Simulation summary

MACE-MPA-0 (machine-learned potential) predicts that Pb4SnTe5 in I4/mmm has a Hill shear modulus of 20.42 GPa, an aggregate Young's modulus Y (VRH) of 52.01 GPa, a C11 of 64.52 GPa, a C12 of 39.37 GPa, a C13 of 11.12 GPa and a C33 of 91.77 GPa.